DFT results

| compound | system | functional | remark | result |
|---|---|---|---|---|
| bare Ru(0001) | full inhibitor layer of pivalic acid (bound by tBuCOOH → C5H9O2* + ½ H2), 1.57 nm² cell, 3.8 molecules per nm² | optB88-vdW//r²SCAN+rVV10 | r2SCAN+rVV10 missed its lab check on layers' densities and losses | total reaction energy of the layer divided by its number of molecules -1.50 eV; ΔE_rxn for re-adsorbing the most weakly bound molecule -1.14 eV |
| short-circuited capacitor of tetragonal P4mm BaTiO₃(001) with Ir-terminated IrAl(001) electrodes | 16 cation planes thick, ending in TiO2 below and BaO above, CsCl-type IrAl strained to fit the film, abrupt single-domain model, polarized toward the top interface, at the interface that the polarization points away from | r²SCAN+rVV10 | not checked against measurements; the electrode is strained by up to 6.2% | height of the first electrode layer above the film's outermost cations 2.14 Å; buckling Δz of the first electrode plane 0.00 Å; Q_Bader/A of the electrode's nearer half 1.69 e/nm²; Bader atomic charge averaged over the film's outermost O atoms -1.16 e; largest outward offset of the film's O from its terminal cation layer 0.08 Å |
| gaseous AlI2⁺ | singlet, cation of: aluminium diiodide | ωB97X-D3(BJ) | - | center–ligand internuclear distance R(Al–I) 2.338 Å; I–Al–I valence angle 180 deg |
| 4H-silicon carbide | vacancy-fluorine pair (Vac_Si–F_C), at the hexagonal Si site and the quasi-cubic C site, total magnetic moment 1 μB (charge -2) and 0 μB (charge -3), metastable state of charge -3 | DFT-r2SCAN | - | mass-weighted atomic displacement between the relaxed -2 and -3 charge states 0.86 amu^½ Å; maximum ionic displacement between the -2 and -3 charge states 0.09 Å |
| gas-phase dissociative ionization e⁻ + P(vinyl) → P⁺ + C2H3 + 2 e⁻ | - | ωB97M-V//ωB97X-D3(BJ) | not checked against measurements | 0 K thermochemical threshold energy 14.02 eV |
| fragmentation of surface-bound Nb(cyclo[CCHCHCHCH])(CO)₄ into Nb(CO)₄ and cyclo[CCHCHCHCH] adsorbates on silicon-terminated NbSi₂(101̄2) | - | rev-vdW-DF2 | this method puts whole depositions too far uphill; the surface itself rearranges | energy change of the surface reaction, each species adsorbed on its own -0.82 eV |
| aqueous cleavage of the In-O bond of In(OH)2(H2O)-OSn(OH)3 (a cluster model of an oxide of In, Ga, Zn or Sn, such as IGZO or ITO) by HF | 3 additional explicit waters, etchant concentration 1 mol/L, via initial coordination of the entering group to the metal | ωB97M-V/C-PCM//B3LYP-D4 | this method missed its lab check; the change with temperature is unreliable; the metal has fewer neighbors than in many solids, so may react far more easily than its film; the metal may hold too few waters; ωB97M-V's barriers on metals are below measured ones; forms with a further bridge, which can be much lower, were left out | base-10 logarithm of the per-bond Eyring rate in s⁻¹ at 80 °C and an etchant concentration of 1 mol L⁻¹ 3.9 |
| isolated neutral Co–Br diatomic system | energies in the center-of-mass system, collision at zero impact parameter, lowest state found | scalar-relativistic CCSD(T) | not checked against measurements | turning-point distance for a collision energy of 1 eV 1.691 Å; turning-point distance for a collision energy of 3 eV 1.616 Å; turning-point distance for a collision energy of 10 eV 1.458 Å; turning-point distance for a collision energy of 30 eV 1.253 Å; turning-point distance for a collision energy of 100 eV 1.005 Å; turning-point distance for a collision energy of 300 eV 0.794 Å |
| amorphous InGaZnO₄ (a-InGaZnO₄) | In atom (neighbours O at 2.09, 2.10, 2.11, 2.18 and 2.30 Å; nearest metal Ga at 2.99 Å; 5.13 Å from the defect) at an O vacancy (charge +1; the missing O was bonded to 1 In, 2 Ga and 1 Zn; nearest metals Ga at 2.0 Å, In at 2.4 Å, Ga at 2.5 Å, Ga at 2.8 Å and Zn at 2.9 Å) | HSE06 on r²SCAN geometries | not checked against measurements; a learned potential made the glass; it may ionize in a larger cell; this method's Ga and In couplings were 30 to 70% too small in two measured radicals; the isotropic part lacks core polarization; this form is never the stable one in HSE06 | isotropic hyperfine parameter a for In-115 168 MHz; smallest-magnitude principal value of the ¹¹⁵In hyperfine tensor 163 MHz; principal ¹¹⁵In hyperfine coupling constant of intermediate magnitude 163 MHz; largest-magnitude principal value of the ¹¹⁵In hyperfine tensor 179 MHz |
| dipolar dissociation (DD) channel e⁻ + IrH(CO) → H⁻ + [Ir(CO)]⁺ + e⁻ (gas phase) | - | CCSD(T)//ωB97X-D3(BJ) | not checked against measurements; includes a large, rough spin-orbit shift | 0 K thermochemical threshold energy 10.76 eV |
| elementary step CH₃OH* + * → CH₃* + OH* on Ir(211) | - | RPBE//rev-vdW-DF2 | - | transition-state energy relative to the adsorbed reactant 1.60 eV; apparent activation barrier, referenced to the gas-phase reactant 1.33 eV |
| reactant complex of the gas-phase reaction Hf(CH3O)(MeCp)2(CH3) + Si(OH)(NH2)3 → Hf(OSi(NH2)3)(CH3O)(MeCp)2 + CH4 | singlet; second reactant: a molecular model of a silanol on nitride; surface modeled: silicon nitride | ωB97X-D3(BJ) | - | S − ΣS(free reactants) at 298 K, 1 bar -198.4 J/(mol K); Hirshfeld partial charge summed over the first reactant's atoms 0.07 e |